Calculated properties

| crystal | space group | system | functional | remark | surface energy γ [J/m2] |
|---|---|---|---|---|---|
| Ru2AlP | Cmcm | (100) surface, 6.1 Å film | DFT-r2SCAN | - | 2.1 |
| ordered Ga0.2Al0.8N(1 1 0) | I4/m, tetragonal | thickness t = 4.6 Å | vdW-DF3-opt2 | doubtful: it includes the strain energy of another functional's geometry | 2.7 |
| La2RhSe(11-20) | R-3m, rhombohedral | thickness t = 8.2 Å | DFT-r2SCAN | - | 1.0 |
| α-MoB(1 0 0) | - | thickness t = 6.2 Å | r²SCAN+SOC | doubtful: it includes the strain energy of another functional's geometry | 3.8 |
| Pb2CdSe3(10-10) | P-3m1, trigonal | thickness t = 10.9 Å | mBEEF | doubtful: it includes the strain energy of another functional's geometry | 0.3 |
| Y3ZnGa2 | P-3m1 | (10-10) surface, 12.9 Å film | DFT-r2SCAN | - | 1.2 |
| Li2SrSe2(11-20) | P-3m1, trigonal | thickness t = 10.7 Å | DFT-r2SCAN | - | 0.6 |
| Ti4Ag3(1 1 0) | I4/mmm, tetragonal | thickness t = 10.2 Å | DFT-PBEsol | - | 1.9 |
| Sn2Se3(0 0 1) | Pnma, orthorhombic | thickness t = 7.1 Å | MS1 | doubtful: it includes the strain energy of another functional's geometry | 0.0 |
| Y2ZnAl(1 1 0) | Fm-3m, cubic | thickness t = 7.5 Å | r²SCAN+D3(BJ)-ATM+SOC | - | 1.3 |
| ordered Mg0.5Zn0.5Se(1 0 0) | Pmn2_1, orthorhombic | thickness t = 8.2 Å | HSEsol | doubtful: it includes the strain energy of another functional's geometry | 0.5 |
| YNi2Ga(10-10) | P6_3/mmc, hexagonal | thickness t = 10.6 Å | GAM | doubtful: it includes the strain energy of another functional's geometry | 1.8 |
| Y2Pt2Bi(1 0 0) | P4/mbm, tetragonal | thickness t = 7.9 Å | DFT-PBEsol | - | 1.3 |
| Pd2P(0 1 0) | Cmc2_1, orthorhombic | thickness t = 8.3 Å | rev-vdW-DF2 | doubtful: it includes the strain energy of another functional's geometry | 1.2 |
| HfNb2P(0 1 0) | Cmcm, orthorhombic | thickness t = 9.8 Å | DFT-r2SCAN | - | 2.4 |
| RhIn2(1 1 0) | Fm-3m, cubic | thickness t = 11.1 Å | r²SCAN+SOC | - | 1.0 |
| Sc2AuGa3(11-20) | P3m1, trigonal | thickness t = 4.3 Å | DFT-PBEsol | - | 1.5 |
| Au2Cu(1 0 0) | Pnma, orthorhombic | thickness t = 8.3 Å | SevenNet-l3i5 (machine-learned potential) | - | 1.0 |
| Sc2SbTe | P63/mmc | (11-20) surface, 10.2 Å film | DFT (LDA) | doubtful: it includes the strain energy of another functional's geometry | 1.1 |
| Zr3Ta2AlC2(11-20) | P3m1, trigonal | thickness t = 7.9 Å | SevenNet-0 (machine-learned potential) | - | 2.0 |
| BaZrN2(1 0 0) | P4/nmm, tetragonal | thickness t = 6.2 Å | DFT (LDA) | doubtful: it includes the strain energy of another functional's geometry | 1.3 |
| NaSe(11-20) | P6_3/mmc, hexagonal | thickness t = 9.3 Å | DFT-PBEsol | - | 0.4 |
| Cu2HfS3(0 1 0) | P2_1/m, monoclinic | thickness t = 5.5 Å | DFT-HSE06 | - | 0.7 |
| SrAu2Ge2(1 1 0) | P4/nmm, tetragonal | thickness t = 6.7 Å | DFT-HSE06 | doubtful: it includes the strain energy of another functional's geometry | 0.8 |